Calculated properties

We ran rev-vdW-DF2 on the band of the twist of SiH2 bonded to two O (mixed with the torsion of OH bonded to Si; one mode per cell) at the reacting site after the step O-SiH2(NEt2)* + H2O → O-SiH2(OH)* + HNEt2 (earlier: SiH2(NEt2)2 binds at O-H and loses NEt2 as HNEt2) on amorphous InGaZnO4 with 6.9 OH per nm² (1.2 nm² cell) (remark: such values missed their lab check in r2SCAN+rVV10; one small patch, and a learned potential made the glass; the product may have lower forms) and found that its harmonic wavenumber is 725 cm-1.
When the band of the bend of OH bonded to Si (mixed with the Si-O stretch of OH bonded to Si; motion of the slab's own bonds; the lower in wavenumber of 2 such; 2 modes per cell) at the reacting site after the step O-SiMe3* + AlCl3 → O-AlCl2* + SiMe3Cl (earlier: SiMe3(NMe2) binds at O-H and loses NMe2 as HNMe2) on α-cristobalite SiO₂(101) surface with 4.9 single silanol groups per nm² (simulation cell of 1.6 nm²) is calculated with rev-vdW-DF2 (remark: such values missed their lab check in r2SCAN+rVV10; the product may have lower forms), the harmonic wavenumber (intensity-weighted mean) is 857 cm-1.
When the band of the symmetric N-C stretch of CH3 bonded to N (mixed with the rock of CH3 bonded to N; one mode per cell) at the reacting site after the step Si-H* + Mo(NtBu)2(NMe2)2 → Si-Mo(NtBu)2(NMe2)* + HNMe2 on H-saturated Si(100)-2×1 (two H per dimer, one on each Si) (simulation cell of 1.2 nm²) is calculated with rev-vdW-DF2 (remark: the product may have lower forms), the harmonic wavenumber is 953 cm-1.
When a B–Zr defect pair (B_Al–Zr_Al) in wurtzite AlN (charge -1, Cs symmetry, local vibrational mode: the 2nd highest of 2) is calculated with RPBE at r²SCAN's lattice (remark: may lie within the host's longitudinal optical band), the harmonic wavenumber is 939 cm-1.
We ran PBEsol on the band of the scissor of NH2 bonded to Hf (mixed with the scissor of NH2 bonded to Hf and Si; 2 modes per cell) at the reacting site after the step N-HfCl2(NH2)* + NH3 → N-HfCl(NH2)2* + HCl (earlier: HfCl4 binds at N-H and loses Cl as HCl, then NH3 replaces the grafted group's Cl with NH2, releasing HCl) on β-Si3N4(0001) with 6.0 NH2 and 6.0 NH per nm² (1.5 nm² cell) (remark: such values missed their lab check in r2SCAN+rVV10; the product may have lower forms) and found that its harmonic wavenumber (intensity-weighted mean) is 1467 cm-1.
We ran rev-vdW-DF2 on the band of the antisymmetric Ga-N stretch of N bonded to three Ga and Hf (mixed with the motion of the slab's own bonds; Ga-N stretch of N bonded to three Ga and Hf; the 2nd highest in wavenumber of 3 such; 2 modes per cell) at the reacting site after the step HfCl4 → HfCl3* + Cl* on bare GaN(10-10) (1.0 nm² cell) (remark: the product may have lower forms) and found that its harmonic wavenumber (intensity-weighted mean) is 600 cm-1.
When a Hf–H defect pair (Hf_Al–Hᵢ) in θ-Al₂O₃ (charge -1, Cs symmetry, local vibrational mode: the 3rd highest of 3) is calculated with PBEsol at r²SCAN's lattice, the harmonic wavenumber (100-site cell, one k-point) is 1272 cm-1.
We ran rev-vdW-DF2 on the band of the skeletal bend at CH bonded to two C and Co (mixed with the Co-C stretch of CH bonded to two C and Co; the lower in wavenumber of 2 such; one mode per cell) at the reacting site after the step aniline → NHPh* + H* (aniline dissociates at a bond to H) on bare Co(0001) (0.8 nm² cell) (remark: such values missed their lab check in r2SCAN+rVV10; the product may have lower forms) and found that its harmonic wavenumber is 478 cm-1.
When a gain peak (mostly the O-H stretch of hydrogen-bonded OH bonded to two Hf) in the infrared difference spectrum (after less before, reacting groups only, field normal to the surface, 20 cm-1 line width) of the step N-H* + MoO2Cl2 → N-MoO2Cl* + HCl on aminated monoclinic-phase HfO₂(001) surface with 3.8 nm⁻² bridging NH₂ plus 3.8 nm⁻² bridging OH (simulation cell of 1.1 nm²) is calculated with r²SCAN+rVV10 (remark: such values missed their lab check in r2SCAN+rVV10; the product may have lower forms), the harmonic wavenumber is 2834 cm-1.
We ran rev-vdW-DF2 on the band of the rock of CH3 bonded to three Ru (the lower in wavenumber of 2 such; one mode per cell) at the reacting site after the step AlMe3 → AlMe2* + Me* on Ru(0001), with a quarter layer of O in hcp hollows (2×2) (1.0 nm² cell) (remark: such values missed their lab check in r2SCAN+rVV10; the product may have lower forms) and found that its harmonic wavenumber is 591 cm-1.